Computed values

At the r2SCAN+rVV10 level, TaZr4N4 (space group #87) shows a calculated density of 8.64 g cm⁻³, an energy relative to competing phases of 74 meV atom⁻¹, an energy of cohesion of 7.45 eV atom⁻¹ and an electronic density of states at the Fermi level N(EF) of 0.28 per eV per atom.
At the HSE06+D3 level, WNa6N4 (space group #137) shows a computed Eg of 2.71 eV.
According to HSE06, BeZnGe2N4 (space group #7) has a computed Eg of 3.99 eV.
According to r2SCAN+rVV10, a (111)-oriented cubic dititanium carbide surface has a vacuum work function of 4.68 eV.
According to r2SCAN, a (0001)-oriented ordered Hf0.5Zr1.5N surface (space group #164) has a surface energy γ of 2.01 J/m^2.
According to r2SCAN, MgLiGe (space group #59) has a volume per atom of 17.4 Å3/atom.
At the r2SCAN+U level, LiNiPO4 (space group Cmcm) shows a shear modulus of 72 GPa and a Young's modulus (Y) of 183 GPa.
According to r2SCAN, GdVO4 (space group I41/amd) has a Debye sound velocity of 3.23 km s⁻¹, a maximum speed of sound in any direction of 7.56 km s⁻¹, a minimum acoustic velocity v_min over all propagation directions of 1.62 km s⁻¹, a longitudinal acoustic impedance of the polycrystalline aggregate of 33.0 MRayl and a Cahill–Watson–Pohl κL,min at T = 300 K of 1.00 W/(m K).
At the HSE06 level, InGeTe3 (space group #162) shows a volume per atom of 34.3 Å3/atom.
According to r2SCAN with the coupling to phonons, Ga4Au7Y3 (space group #12) has a γ (r2SCAN) of 24.36 mJ/(mol K²).
At the r2SCAN level, PbTi3C2 (space group #194) shows a calculated density of 7.58 g cm⁻³, an energy relative to competing phases of -17 meV atom⁻¹, an energy of cohesion of 6.16 eV atom⁻¹ and an electronic density of states at the Fermi level N(EF) of 0.34 per eV per atom.
According to r2SCAN, for the best-conducting or the mean polarisation, Cu2YGe2 (space group #139) (remark: above a zero of ε1 at 0.90 eV that is too damped to count) has a lowest plasmon energy ħω_p (highest-conductivity or averaged polarization) of 15.96 eV.
According to r2SCAN+rVV10, from the elastic constants, SnTe (tin telluride) (space group #160) has a longitudinal elastic wave velocity of the polycrystalline aggregate of 3.29 km s⁻¹, a shear-wave speed in the polycrystal of 1.95 km s⁻¹ and an elastic Debye temperature of 192 K. In experiments on SnTe (Fm-3m), the longitudinal speed of sound is 3.23 km/s (298 K) and the transverse speed of sound is 1.838 km/s. In experiments on SnTe (rock salt, Fm-3m), the Debye temperature is 150 K (300 K).
At the Boltzmann equation in r2SCAN level, trirutile magnesium tantalate shows a wave-like tunneling fraction of the lattice thermal conductivity at 300 K from the Boltzmann transport equation with r2SCAN of 8.10 %, a maximum-to-minimum directional phonon thermal conductivity ratio at 300 K from the r²SCAN functional of 1.13, a lattice thermal conductivity along the least conductive direction at 300 K (r2SCAN) of 6.26 W/(m K), a mode-averaged phonon linewidth normalized by frequency at 300 K with the r2SCAN meta-GGA of 3.1 % and an average lattice thermal conductivity at 300 K from the Boltzmann transport equation with r2SCAN of 6.78 W/(m K).
At the HSE06 level, PbLa2O (space group #166) shows a calculated density of 8.34 g cm⁻³ and an energy relative to competing phases of 267 meV atom⁻¹.
At the r2SCAN+rVV10, with independent particles level, antiperovskite SnBa3O shows an imaginary part of the film's refractive index at 193 nm of 1.13 and an index of refraction of the film at 193 nm of 0.89.
At the vdW-DF3-opt2 level, LiNbO2 (space group P63/mmc) shows a magnetic moment per atom of 0.00 μB/atom.
At the r2SCAN level, Sc3SbTe2 (space group R-3m) shows a magnetic moment per atom of 0.00 μB/atom.
At the r2SCAN level, LuIr7 (space group Fm-3m) shows an E_f of -0.30 eV atom⁻¹.
According to r2SCAN+rVV10, TiMg6O8 (space group #225) has a computed Eg of 4.13 eV.
At the r2SCAN level, Sr3As4O12 (space group #229) shows an E_f of -1.81 eV atom⁻¹.
At the r2SCAN level, Sc3GeTe2 (space group #166) shows an average interband ε2 from 800 to 2500 nm of 7.6, an average C_abs/V of a small sphere in water (λ = 700–1350 nm) of 5.0 μm² per μm³ and an average C_abs/V of a small sphere in water (λ = 400–700 nm) of 15.4 μm² per μm³.
According to r2SCAN, the (31-1) face of NbO2F (niobium dioxyfluoride) (space group #9) has a surface energy γ of 0.81 J/m^2.
At the PBEsol level, a (210)-oriented Ga2Pd2Ca3 surface (space group #57) shows a surface energy γ of 0.93 J/m^2.